Formula	Symmetry	Case	Method	Calculated band gap [eV]
NiAs-type niobium(II) sulfide	-	at 2.5 gigapascals	LDA (VWN)	0.00
tetragonal Tl₂PBi	No. 122	sheared by +1.5% between the [001] and [110] axes	HSE	0.00
monoclinic intermetallic TaW₇	No. 12	ε_[100] = -0.8%, uniaxial	GGA-PBEsol	0.00
monoclinic Hf₂SnTe₆ (hafnium tin telluride)	No. 12	in the unit cell of Hf₂VTe₆	r²SCAN+D3(BJ)	0.00